At the r2SCAN+rVV10 level, Ir(001) on GeO2(100) (rutile structure) shows a film–substrate separation of 1.55 Å. At the r2SCAN+rVV10 level, SnO2(110) with an Au(001) overlayer shows a film–substrate separation of 1.82 Å. At the r2SCAN+rVV10 level, LaScO3(100) with a CuZn(110) overlayer shows a film–substrate separation of 2.27 Å. According to r2SCAN+rVV10, ZrSi2(111) with a TiAl(101) overlayer has a film–substrate separation of 1.84 Å.